Simulation summary

Q: What does r2SCAN+rVV10 give for tetragonal Ta₄CoAl (space group P4/mcc)?
A: The formation energy is -0.19 eV/atom.

Q: What does HSE06 give for Co3IrAl2Ga2 (space group Pmmm) (remark: doubtful)?
A: The formation energy is -0.49 eV/atom.

Task: estimate the PBEsol result for monoclinic Hg₂Zn₅Te₇ (space group Cm).
Answer: formation energy -0.32 eV/atom

Task: estimate the HSE06 result for Zr2Al2Si2C5 (space group R-3m).
Answer: formation energy -0.40 eV/atom

Task: estimate the PET-OMat-S (machine-learned potential) result for orthorhombic La₆Ni₄N₆Sb₃P (space group Amm2).
Answer: formation energy -0.94 eV/atom

Task: estimate the vdW-DF2 result for BaLa2Co (space group R-3m) (remark: doubtful: it includes the strain energy of another functional's geometry).
Answer: formation energy -0.13 eV/atom

Q: What does LDA give for rhombohedral Au₆CuAgSn₆ (space group R3) (remark: doubtful: it includes the strain energy of another functional's geometry)?
A: The formation energy is -0.07 eV/atom.

Task: estimate the r2SCAN result for tetragonal Co₄Ga (space group I4/m) (remark: doubtful).
Answer: formation energy -0.06 eV/atom

Task: estimate the WC result for HfZr3Se4H8 (space group R3m).
Answer: formation energy -0.95 eV/atom

Task: estimate the vdW-DF3-opt1 result for hexagonal Rh₂Sn₃ (space group P6₃/mmc) (remark: doubtful: it includes the strain energy of another functional's geometry).
Answer: formation energy -0.40 eV/atom

Task: estimate the r2SCAN+D3(BJ)-ATM result for a nanosheet of monoclinic W₃Mo₂S₁₀ (space group Cm) (1 layer) (remark: doubtful: it includes the strain energy of another functional's geometry).
Answer: formation energy -0.97 eV/atom

Q: What does vdW-DF give for a nanosheet of rhombohedral scandium(III) selenide (Sc₂Se₃) (space group R-3m) (1 layer) (remark: doubtful: it includes the strain energy of another functional's geometry)?
A: The formation energy is -1.73 eV/atom.

Q: What does PBEsol give for orthorhombic Lu₂TiO₅ (space group Cmcm)?
A: The formation energy is -3.41 eV/atom.

Q: What does HSE06 give for Sc5CuS8 (space group F-43m)?
A: The formation energy is -1.92 eV/atom.

Task: estimate the r2SCAN+D3(BJ) result for monoclinic Nb₂PdS₆ (space group C2/m).
Answer: formation energy -1.04 eV/atom

Q: What does OFR2 give for tetragonal Co₃Cu (space group P4/mmm) (remark: doubtful: it includes the strain energy of another functional's geometry)?
A: The formation energy is 0.09 eV/atom.

Q: What does SOGGA give for tetragonal CaCu₄Zn₂ (space group I4/mmm) (remark: doubtful: it includes the strain energy of another functional's geometry)?
A: The formation energy is -0.09 eV/atom.

Q: What does HSE06 give for trigonal YSc₅Ga₆O₁₈ (space group P3)?
A: The formation energy is -2.89 eV/atom.

Task: estimate the LDA result for orthorhombic CoNi₃ (space group Imm2) (remark: doubtful: it includes the strain energy of another functional's geometry).
Answer: formation energy 0.03 eV/atom

Q: What does LDA give for monoclinic V₃Te₄Se₂ (space group Cm) (remark: doubtful: it includes the strain energy of another functional's geometry)?
A: The formation energy is -0.44 eV/atom.

Task: estimate the r2SCAN+SOC result for TaMo (space group Pmmm) (remark: doubtful: it includes the strain energy of another functional's geometry).
Answer: formation energy -0.18 eV/atom

Task: estimate the SevenNet-0+D3(BJ) (machine-learned potential) result for orthorhombic LaLuO₂Bi₂S₄ (space group Imma).
Answer: formation energy -1.87 eV/atom

Q: What does HSE06 give for triclinic Hf₂Nb₇C₆ (space group P1) (remark: doubtful: it includes the strain energy of another functional's geometry)?
A: The formation energy is -0.77 eV/atom.

Task: estimate the HSE06 result for monoclinic Al₃PAs₂ (space group C2).
Answer: formation energy -0.66 eV/atom

Q: What does r2SCAN give for monoclinic Mg₃CdZnS₃Se₂ (space group Cm)?
A: The formation energy is -1.28 eV/atom.

Q: What does r2SCAN+D3(BJ) give for monoclinic Pd₃NiSe₈ (space group C2/m)?
A: The formation energy is -0.32 eV/atom.

Task: estimate the SevenNet-0 (machine-learned potential) result for MnIr3 (space group P63/mmc) (remark: not the ground state).
Answer: formation energy -0.15 eV/atom

Task: estimate the LDA result for orthorhombic Cu₃SbTe₄ (space group Pmn2₁) (remark: doubtful: it includes the strain energy of another functional's geometry).
Answer: formation energy 0.01 eV/atom

Task: estimate the PBEsol result for V3Mo2Cr4 (space group P-3m1).
Answer: formation energy -0.06 eV/atom

Q: What does PBEsol give for rhombohedral Hg₃ZnTe₄ (space group R3m)?
A: The formation energy is -0.19 eV/atom.

Task: estimate the r2SCAN+D4 result for orthorhombic CsAuZnSe₂ (space group Cmme).
Answer: formation energy -0.87 eV/atom

Q: What does rev-vdW-DF2 give for monoclinic W₂S₃Se (space group P2/m)?
A: The formation energy is -0.86 eV/atom.